Within r2SCAN, the silver copper gallium sulfide AgCu$_2$GaS$_4$ (space group I$\bar{4}$2m, #121) is found to have a phonon-limited basal-plane resistivity at room temperature of 44.85 μΩ·cm, a phonon-limited electrical resistivity ρ$_c$ at room temperature of 49.26 μΩ·cm, an electron-phonon interaction constant lambda of 0.400 and a 300 K electron mean free path of 4.628 nm. intermetallic CoSn$_2$ (space group I4/mcm, #140) was studied in PBEsol, where its phonon-limited basal-plane resistivity at room temperature equals 10.88 μΩ·cm, its phonon-limited electrical resistivity ρ$_c$ at room temperature equals 23.14 μΩ·cm, its electron-phonon interaction constant lambda equals 0.245 and its 300 K electron mean free path equals 11.56 nm. the titanium zinc nitride Ti$_2$ZnN (space group P6$_3$/mmc, #194) was studied in r2SCAN, where its phonon-limited basal-plane resistivity at room temperature equals 28.79 μΩ·cm, its phonon-limited electrical resistivity ρ$_c$ at room temperature equals 63.85 μΩ·cm, its electron-phonon interaction constant lambda equals 0.466 and its 300 K electron mean free path equals 5.249 nm. intermetallic NbTaAl$_6$ (space group P4/mmm, #123) was studied in r2SCAN (remark: doubtful), where its phonon-limited basal-plane resistivity at room temperature equals 27.84 μΩ·cm, its phonon-limited electrical resistivity ρ$_c$ at room temperature equals 24.60 μΩ·cm, its electron-phonon interaction constant lambda equals 0.099 and its 300 K electron mean free path equals 35.86 nm. Within r2SCAN, intermetallic Zr$_2$AlIn (space group I4/mmm, #139) (at the lattice parameters of Zr$_2$ZnIn) is found to have a phonon-limited basal-plane resistivity at room temperature of 15.32 μΩ·cm, a phonon-limited electrical resistivity ρ$_c$ at room temperature of 39.26 μΩ·cm, an electron-phonon interaction constant lambda of 0.406 and a 300 K electron mean free path of 6.909 nm. Within r2SCAN, intermetallic V$_2$In (space group I4/mmm, #139) is found to have a phonon-limited basal-plane resistivity at room temperature of 11.86 μΩ·cm, a phonon-limited electrical resistivity ρ$_c$ at room temperature of 78.37 μΩ·cm, an electron-phonon interaction constant lambda of 0.271 and a 300 K electron mean free path of 7.453 nm. intermetallic TaSn (space group P6/mmm, #191) was studied in r2SCAN, where its phonon-limited basal-plane resistivity at room temperature equals 25.61 μΩ·cm, its phonon-limited electrical resistivity ρ$_c$ at room temperature equals 87.21 μΩ·cm, its electron-phonon interaction constant lambda equals 0.322 and its 300 K electron mean free path equals 6.682 nm. Within r2SCAN, the hafnium tantalum vanadium nitride Hf$_2$TaV$_3$N$_6$ (space group R32, #155) (at the lattice parameters of Hf$_2$TaNb$_3$N$_6$) (remark: doubtful) is found to have a phonon-limited basal-plane resistivity at room temperature of 191.3 μΩ·cm, a phonon-limited electrical resistivity ρ$_c$ at room temperature of 127.8 μΩ·cm, an electron-phonon interaction constant lambda of 0.896 and a 300 K electron mean free path of 1.321 nm. intermetallic BaRhZn$_2$ (space group R3m, #160) was studied in r2SCAN, where its phonon-limited basal-plane resistivity at room temperature equals 32.64 μΩ·cm, its phonon-limited electrical resistivity ρ$_c$ at room temperature equals 119.8 μΩ·cm, its electron-phonon interaction constant lambda equals 0.492 and its 300 K electron mean free path equals 5.857 nm. Within r2SCAN, the zirconium tungsten niobium nitride ZrWNb$_2$N$_4$ (space group P3m1, #156) is found to have a phonon-limited basal-plane resistivity at room temperature of 88.41 μΩ·cm, a phonon-limited electrical resistivity ρ$_c$ at room temperature of 325.4 μΩ·cm, an electron-phonon interaction constant lambda of 1.587 and a 300 K electron mean free path of 2.346 nm. CaNiZn4 (space group P-6m2) (on the lattice of CaNiCu4) was studied in PBEsol, where its phonon-limited basal-plane resistivity at room temperature equals 14.73 μΩ·cm, its phonon-limited electrical resistivity ρ$_c$ at room temperature equals 9.574 μΩ·cm, its electron-phonon interaction constant lambda equals 0.394 and its 300 K electron mean free path equals 9.332 nm. intermetallic ZnTi$_5$ (space group P$\bar{6}$m2, #187) (at the lattice parameters of MgTi$_5$) was studied in PBEsol, where its phonon-limited basal-plane resistivity at room temperature equals 57.49 μΩ·cm, its phonon-limited electrical resistivity ρ$_c$ at room temperature equals 143.1 μΩ·cm, its electron-phonon interaction constant lambda equals 0.548 and its 300 K electron mean free path equals 2.373 nm. Within r2SCAN, ZnSc2Hf (space group P4/mmm) is found to have a phonon-limited basal-plane resistivity at room temperature of 67.45 μΩ·cm, a phonon-limited electrical resistivity ρ$_c$ at room temperature of 173.6 μΩ·cm, an electron-phonon interaction constant lambda of 0.736 and a 300 K electron mean free path of 2.332 nm. Sc$_2$TeS (space group R$\bar{3}$m, #166) (at the lattice parameters of Y$_2$TeS) was studied in PBEsol (remark: doubtful), where its phonon-limited basal-plane resistivity at room temperature equals 70.29 μΩ·cm, its phonon-limited electrical resistivity ρ$_c$ at room temperature equals 387.1 μΩ·cm, its electron-phonon interaction constant lambda equals 0.227 and its 300 K electron mean free path equals 7.250 nm. the titanium nitride TiN (space group P6$_3$/mmc, #194) was studied in PBEsol, where its phonon-limited basal-plane resistivity at room temperature equals 25.53 μΩ·cm, its phonon-limited electrical resistivity ρ$_c$ at room temperature equals 11.68 μΩ·cm, its electron-phonon interaction constant lambda equals 0.368 and its 300 K electron mean free path equals 6.114 nm. In the lab, TiN (Fm-3m) shows a resistivity of 25 μΩ cm (bulk). Within r2SCAN, face-centered cubic Pd (-0.75% equibiaxial strain in (111)) is found to have a phonon-limited basal-plane resistivity at room temperature of 8.998 μΩ·cm, a phonon-limited electrical resistivity ρ$_c$ at room temperature of 9.458 μΩ·cm, an electron-phonon interaction constant lambda of 0.381 and a 300 K electron mean free path of 7.914 nm. Experimentally, unstrained Pd (Fm-3m) has a resistivity of 10.73 μΩ cm (polycrystal, 298 K). the scandium copper zinc silicide Sc$_3$CuZn$_3$Si$_2$ (space group P$\bar{6}$2m, #189) was studied in r2SCAN, where its phonon-limited basal-plane resistivity at room temperature equals 32.41 μΩ·cm, its phonon-limited electrical resistivity ρ$_c$ at room temperature equals 17.68 μΩ·cm, its electron-phonon interaction constant lambda equals 0.153 and its 300 K electron mean free path equals 12.56 nm. Within PBEsol, Mo$_6$Ge$_2$P (space group P$\bar{6}$2m, #189) (at the lattice parameters of V$_6$Ge$_2$P) is found to have a phonon-limited basal-plane resistivity at room temperature of 118.2 μΩ·cm, a phonon-limited electrical resistivity ρ$_c$ at room temperature of 32.99 μΩ·cm, an electron-phonon interaction constant lambda of 0.792 and a 300 K electron mean free path of 2.314 nm. Within PBEsol, Sc$_2$PC (space group R$\bar{3}$m, #166) (at the lattice parameters of Sc$_2$PO) is found to have a phonon-limited basal-plane resistivity at room temperature of 12.39 μΩ·cm, a phonon-limited electrical resistivity ρ$_c$ at room temperature of 15.41 μΩ·cm, an electron-phonon interaction constant lambda of 0.364 and a 300 K electron mean free path of 8.328 nm. Within r2SCAN, the indium aluminum phosphide In$_2$AlP$_3$ (space group P$\bar{3}$m1, #164) (-1% equibiaxial strain in (0001)) is found to have a phonon-limited basal-plane resistivity at room temperature of 55.48 μΩ·cm, a phonon-limited electrical resistivity ρ$_c$ at room temperature of 57.94 μΩ·cm, an electron-phonon interaction constant lambda of 1.113 and a 300 K electron mean free path of 2.580 nm. Within r2SCAN, intermetallic Sc$_3$ZnAl$_2$ (space group P4/mmm, #123) (remark: doubtful) is found to have a phonon-limited basal-plane resistivity at room temperature of 18.97 μΩ·cm, a phonon-limited electrical resistivity ρ$_c$ at room temperature of 29.51 μΩ·cm, an electron-phonon interaction constant lambda of 0.200 and a 300 K electron mean free path of 9.318 nm. Within PBEsol, GaAlNAs (space group P3m1, #156) is found to have a phonon-limited basal-plane resistivity at room temperature of 37.29 μΩ·cm, a phonon-limited electrical resistivity ρ$_c$ at room temperature of 51.79 μΩ·cm, an electron-phonon interaction constant lambda of 0.294 and a 300 K electron mean free path of 13.30 nm. the platinum nickel silicide PtNiSi$_2$ (space group P4mm, #99) was studied in PBEsol, where its phonon-limited basal-plane resistivity at room temperature equals 18.02 μΩ·cm, its phonon-limited electrical resistivity ρ$_c$ at room temperature equals 11.39 μΩ·cm, its electron-phonon interaction constant lambda equals 0.255 and its 300 K electron mean free path equals 12.86 nm. Within PBEsol, MoP (space group P-6m2) is found to have a phonon-limited basal-plane resistivity at room temperature of 11.42 μΩ·cm, a phonon-limited electrical resistivity ρ$_c$ at room temperature of 8.339 μΩ·cm, an electron-phonon interaction constant lambda of 0.268 and a 300 K electron mean free path of 11.23 nm.